Calculations on gaseous AsH(OiPr)2⁻ (doublet, anion of: diisopropoxyarsine) with ωB97X-D3(BJ) yield a net atomic charge of arsenic in the Hirshfeld scheme of 0.02 e, a q_Hirshfeld(terminal H on central As) of -0.06 e, a least positive Hirshfeld charge on one isopropoxo ligand of -0.49 e, a most positive Hirshfeld charge on one isopropoxo ligand of -0.48 e, a Hirshfeld spin population ρ_spin(As) of 0.75 and a Hirshfeld spin population ρ_spin of the single-atom H substituent on the central As of 0.02.